Calculated properties

r²SCAN gives IrPdZn6 (Pmm2) a hyperbolic bandwidth of 0.00 eV and a mean imaginary part of the interband dielectric function from 800 to 2500 nm of 36.
r²SCAN gives CeIrGeH (P-6m2) a hyperbolic bandwidth of 0.00 eV and a mean imaginary part of the interband dielectric function from 800 to 2500 nm of 31.
r²SCAN gives Y2PdGa6 (P-3m1) a hyperbolic bandwidth of 0.00 eV and a mean imaginary part of the interband dielectric function from 800 to 2500 nm of 48.
r²SCAN gives BaSr2Pt9 (R-3m) a hyperbolic bandwidth of 0.00 eV and a mean imaginary part of the interband dielectric function from 800 to 2500 nm of 41.
r²SCAN gives ScPd14Au (P4/mmm) a hyperbolic bandwidth of 0.00 eV and a mean imaginary part of the interband dielectric function from 800 to 2500 nm of 52.
r²SCAN gives Y6CN2S3 (C2/m) a hyperbolic bandwidth of 0.00 eV and a mean imaginary part of the interband dielectric function from 800 to 2500 nm of 0.99.
r²SCAN gives ZrNi4Si2 (P4_2/mnm) a hyperbolic bandwidth of 0.00 eV and a mean imaginary part of the interband dielectric function from 800 to 2500 nm of 46.
r²SCAN gives SrMg2Cu9 (P6_3/mmc) a hyperbolic bandwidth of 0.00 eV and a mean imaginary part of the interband dielectric function from 800 to 2500 nm of 54.
r²SCAN+rVV10 gives Sn5AsTe4 (I4) a hyperbolic bandwidth of 0.00 eV and a mean imaginary part of the interband dielectric function from 800 to 2500 nm of 18.
r²SCAN gives LiYbPd2Sn4 (Amm2) a hyperbolic bandwidth of 0.00 eV and a mean imaginary part of the interband dielectric function from 800 to 2500 nm of 35.
r²SCAN gives DyIrIn (P-62m) a hyperbolic bandwidth of 0.00 eV and a mean imaginary part of the interband dielectric function from 800 to 2500 nm of 44.
r²SCAN gives Sc3Cu4Sn2 (P-62m) a hyperbolic bandwidth of 0.00 eV and a mean imaginary part of the interband dielectric function from 800 to 2500 nm of 22.
r²SCAN predicts that LaRhGa5 (P4/mmm) has a hyperbolic bandwidth of 0.00 eV and a mean imaginary part of the interband dielectric function from 800 to 2500 nm of 32.
r²SCAN predicts that CaZnAl (Pnma) has a hyperbolic bandwidth of 0.00 eV and a mean imaginary part of the interband dielectric function from 800 to 2500 nm of 29.
r²SCAN predicts that Mg6AlSn (P4/mmm) has a hyperbolic bandwidth of 0.00 eV and a mean imaginary part of the interband dielectric function from 800 to 2500 nm of 38.
r²SCAN gives KCu4S3 (P4/mmm) a hyperbolic bandwidth of 0.00 eV and a mean imaginary part of the interband dielectric function from 800 to 2500 nm of 2.6.
r²SCAN+rVV10 gives Y8CTe3Se3 (R-3m) a hyperbolic bandwidth of 0.00 eV and a mean imaginary part of the interband dielectric function from 800 to 2500 nm of 20.
r²SCAN predicts that Rh7Sn3 (C2/m) has a hyperbolic bandwidth of 0.00 eV and a mean imaginary part of the interband dielectric function from 800 to 2500 nm of 55.
r²SCAN+U gives Sr2MnRhO6 (I4/m) a hyperbolic bandwidth of 0.21 eV and a mean imaginary part of the interband dielectric function from 800 to 2500 nm of 5.9.
r²SCAN predicts that Rh3AuAl4 (P4/mmm) has a hyperbolic bandwidth of 0.00 eV and a mean imaginary part of the interband dielectric function from 800 to 2500 nm of 32.
r²SCAN predicts that LaPtZn2Al (Imm2) has a hyperbolic bandwidth of 0.00 eV and a mean imaginary part of the interband dielectric function from 800 to 2500 nm of 45.
r²SCAN predicts that Ag3Al7 (P-1) has a hyperbolic bandwidth of 0.00 eV and a mean imaginary part of the interband dielectric function from 800 to 2500 nm of 59.
r²SCAN gives La2IrPt3Al4 (P-4m2) a hyperbolic bandwidth of 0.00 eV and a mean imaginary part of the interband dielectric function from 800 to 2500 nm of 38.
r²SCAN gives Y4Ni2Zn3 (P2/m) a hyperbolic bandwidth of 0.00 eV and a mean imaginary part of the interband dielectric function from 800 to 2500 nm of 38.
r²SCAN predicts that MgZr2Zn2 (P4/mbm) has a hyperbolic bandwidth of 0.00 eV and a mean imaginary part of the interband dielectric function from 800 to 2500 nm of 35.
r²SCAN predicts that Ca3In12Ga (P4/mmm) has a hyperbolic bandwidth of 0.00 eV and a mean imaginary part of the interband dielectric function from 800 to 2500 nm of 88.
r²SCAN predicts that Mg4NiPt3 (I4/mmm) has a hyperbolic bandwidth of 0.00 eV and a mean imaginary part of the interband dielectric function from 800 to 2500 nm of 27.
r²SCAN predicts that CaPt2Al3 (P6/mmm) has a hyperbolic bandwidth of 0.00 eV and a mean imaginary part of the interband dielectric function from 800 to 2500 nm of 52.
r²SCAN predicts that LiRhGa5 (P4/mmm) has a hyperbolic bandwidth of 0.00 eV and a mean imaginary part of the interband dielectric function from 800 to 2500 nm of 48.
r²SCAN gives BaRhGa2 (Cmcm) a hyperbolic bandwidth of 0.00 eV and a mean imaginary part of the interband dielectric function from 800 to 2500 nm of 36.
r²SCAN gives Ba2Pd5Si4 (Fmmm) a hyperbolic bandwidth of 0.00 eV and a mean imaginary part of the interband dielectric function from 800 to 2500 nm of 29.
r²SCAN predicts that Ca3Pd2Au2Ge4 (Immm) has a hyperbolic bandwidth of 0.22 eV and a mean imaginary part of the interband dielectric function from 800 to 2500 nm of 30.